DFT results

r²SCAN+rVV10 run on bare Pt(111), Cl atom (in Cl4Ta; bonded to Ta, and to Pt of the surface; one of 2 alike) of the adsorbed product of the step TaCl5 → TaCl4* + Cl*, coverage 0.94 per nm² (remark: the program warned about the relaxation's electronic state; the product may have lower forms) finished: bond length Cl-Ta = 2.54 Å, bond length Cl-Pt (to the surface) = 2.39 Å, height above the adsorbate-free surface's top heavy atom = 2.5 Å
r²SCAN+rVV10 run on pristine Ta(110), Cl atom (in Cl3Ta; bonded to Ta, and to 3 Ta of the surface; one of 2 alike) of reacted TaCl5 (split into Cl3Ta (on Ta) and 2 × Cl (on Ta)), adsorbed at a surface density of 0.81 × 10¹⁴ per cm² (remark: other products may be lower) finished: bond length Cl-Ta = 2.52 Å, shortest bond length Cl-Ta (to the surface) = 2.60 Å, longest bond length Cl-Ta (to the surface) = 2.82 Å, height above the adsorbate-free surface's top heavy atom = 2.1 Å
r²SCAN+rVV10 run on pristine Al(111), Cl atom (in Cl4Ta; bonded to Ta, and to Al of the surface; one of 2 alike) of the adsorbed product of the step TaCl5 → TaCl4* + Cl*, adsorbed at a surface density of 0.91 × 10¹⁴ per cm² (remark: the product may have lower forms) finished: bond length Cl-Ta = 2.48 Å, bond length Cl-Al (to the surface) = 2.37 Å, height above the adsorbate-free surface's top heavy atom = 2.6 Å